Calculated properties

low-density amorphous InGaZnO<sub>4</sub> (5.24 g/cm³), In atom (bonded to 6 O; 2.55 Å from the defect) at an O vacancy holding two H (charge +2; as one H on metal and a hydroxyl; the missing O was bonded to 1 In, 1 Ga and 1 Zn; nearest metals Ga at 1.6 Å, Zn at 2.0 Å, Zn at 3.0 Å, In at 3.0 Å and In at 3.6 Å)
functional: r²SCAN
remark: such values missed their lab check, which had only other elements; a learned potential made the glass
indium-115 quadrupolar coupling C_Q: -239 MHz
quadrupole asymmetry parameter η: 0.75